Ba₃Bi₂Sb₄ [C2/c, no. 15] by GGA-PBEsol => calculated Eg 0.00 eV
pyrite-type IrS₂ by HSE => calculated Eg 0.00 eV; vs measured: IrS2 (Pnma): optical gap = 0.9 eV (298 K)
Pb₄SnSe₂Te₃ [R3̄m, no. 166], +2.25% biaxial strain in the (0001) plane by HSE => calculated Eg 0.51 eV
Cu₇Pb [Fm3̄m, no. 225] by GGA-PBEsol => calculated Eg 0.00 eV
FrRb₂SbTe₄ [I4̄2m, no. 121] by LAK => calculated Eg 1.26 eV
BaIr₂BAs [I4mm, no. 107], +1.8% shear strain between [110] and [001] by r²SCAN => calculated Eg 0.00 eV
Cd₂PtSn [Cmc2₁, no. 36], +0.5% uniaxial strain along [001] by optB88-vdW => calculated Eg 0.00 eV
La2Mo2C3 [C2/m] by GGA-PBEsol => calculated Eg 0.00 eV